DFT results

HSE06 on r2SCAN+rVV10 geometries run on tetragonal P42/nmc phase of HfO₂ with 75% Zr on cation sites, the dopants filling neighbouring cation planes one after another, planes normal to the polar phase's b axis, fully relaxed Zr₂₄Hf₈O₆₄ supercell finished: theoretical electronic band gap (counting any defect levels) = 5.8 eV
r2SCAN+rVV10 run on polar orthorhombic (Pca21) HfO2 with Ti on 6.25% of the cation sites, (111) film at +3% biaxial strain, one quasi-random Hf30Ti2O64 cell (remark: not checked against measurements) finished: theoretical electronic band gap (counting any defect levels) = 3.4 eV
HSE06 on r2SCAN+rVV10 geometries run on rutile-type TiO₂, (111) epilayer at 50% of the pseudomorphic strain on RhO₂, SG C2/m (remark: not checked against measurements; its symmetry isn't settled) finished: theoretical electronic band gap = 3.4 eV
HSE06 on r2SCAN+rVV10 geometries run on wurtzite GaN in which Mg replaces 6.25% of the cations and 2.08% of the N sites are left vacant for charge compensation, cell relaxed to zero stress, single Ga₄₅Mg₃N₄₇ SQS, lowest-energy polarization inversion path found with no imposed uniformity, 48 f.u. finished: theoretical electronic band gap (at the transition state) = 2.0 eV
rev-vdW-DF2 run on 5-layer stack of WSe2 in AbA BcB CbC BcB AbA stacking, anion positions in capital letters, lowest atomic plane first (remark: not checked against measurements) finished: theoretical electronic band gap = 1.0 eV
HSE06 on r2SCAN+rVV10 geometries run on 180° domain wall on the (010) plane of Pca2_1 Zr₀.₇₅Hf₀.₂₅O₂, with the tetragonal pattern kept and the polar layers in register, cations ordered with one Hf in each 12-atom cell (remark: not checked against measurements) finished: theoretical electronic band gap (of a single domain, on the supercell's k-mesh) = 5.6 eV, theoretical electronic band gap (with the walls, on the supercell's k-mesh) = 5.5 eV, valence-band edge shift with respect to the single domain = 0.11 eV, conduction band offset relative to a single domain = 0.02 eV
HSE06 on r2SCAN+rVV10 geometries run on P21/c Hf₀.₅Zr₀.₅O₂ with 6.25% of the cations replaced by Al, charge-balanced by O vacancies at 1.56% site concentration, in-plane lattice fixed to the polar phase's (001) plane at 0% biaxial strain, most stable orientation of this phase, one Hf₁₅Zr₁₅Al₂O₆₃ special quasirandom structure (remark: not checked against measurements) finished: theoretical electronic band gap (counting any defect levels) = 5.4 eV
DFT-PBEsol run on w-AlN with 6.25% Si and 2.08% compensating vacancies on the cation sublattice, (0001) film, εxx = εyy = -2%, single SQS cell (Al₄₄Si₃N₄₈) (remark: the same calculation in HSE06 missed its lab check) finished: theoretical electronic band gap (counting any defect levels) = 2.7 eV
DD-PBE0 on r2SCAN+rVV10 geometries run on SrTiO₃/BaZrO₃ superlattice (perovskite structure, (110) orientation), 3 and 1 cation planes in turn, stress-free, space group Pmc21 (remark: not checked against measurements) finished: theoretical electronic band gap = 3.8 eV
DFT-r2SCAN run on Al,Sc-codoped m-Hf₀.₅Zr₀.₅O₂ (P21/c), 3.12% Al and 3.12% Sc per cation site, compensating V_O on 1.56% of O sites, cell and ions relaxed to zero stress, single Hf₁₅Zr₁₅AlScO₆₃ SQS cell (remark: not checked against measurements) finished: theoretical electronic band gap (counting any defect levels) = 4.2 eV
DFT-PBEsol run on La,Al-codoped m-ZrO₂ (P21/c), 6.25% La and 6.25% Al per cation site, compensating V_O on 3.12% of O sites, cell and ions relaxed to zero stress, single Zr₂₈La₂Al₂O₆₂ SQS cell (remark: not checked against measurements) finished: theoretical electronic band gap (counting any defect levels) = 3.6 eV
DFT-HSE06 run on wurtzite AlN with Sc on 29.2% of the cation sites, stress-free, one quasi-random Al34Sc14N48 cell (remark: this method missed its lab check) finished: theoretical electronic band gap (counting any defect levels) = 4.7 eV
DFT-r2SCAN run on tetragonal ZrO₂ in P42/nmc with La at 6.25% and Si at 3.12% of the cation sites and O vacancies at 1.56% of the O sites for charge neutrality, cell and ions relaxed to zero stress, single Zr₂₉La₂SiO₆₃ SQS cell (remark: not checked against measurements) finished: theoretical electronic band gap (counting any defect levels) = 4.5 eV
DFT (LDA) run on a 5-layer stack of H-MoTe2 in AbA BcB AbA BcB AbA stacking, sites lettered from the bottom, anions in capitals (remark: not checked against measurements) finished: theoretical electronic band gap = 0.8 eV
optB86b-vdW run on 3R-stacked bilayer MoS₂ (AbA BcB), biaxial strain ε = +2%, site order: bottom to top, uppercase = anion (remark: not checked against measurements) finished: theoretical electronic band gap = 0.8 eV
HSE06 on r2SCAN+rVV10 geometries run on antiparallel bilayer of Bi2Se3 on InSe in AbbA BaCbA stacking, anion positions in capital letters, lowest plane first, strained to remove the lattice mismatch (remark: not checked against measurements) finished: theoretical electronic band gap = 1.3 eV